Simulation summary

trimethylsilylated α-cristobalite SiO$_2$(101) (2.4 OSiMe3/nm², 2.4 OH/nm²), band of the umbrella of CH3 bonded to Si (the lower in wavenumber of 2 such; one mode per cell) at the reacting site after the step O-H* + HfCl4 → O-HfCl3* + HCl, 1.6 nm² cell | r2SCAN+rVV10 (remark: not checked against measurements; one of several forms of this termination; the product may have lower forms) | infrared intensity per cell for polarization perpendicular to the surface: 0.9 km/mol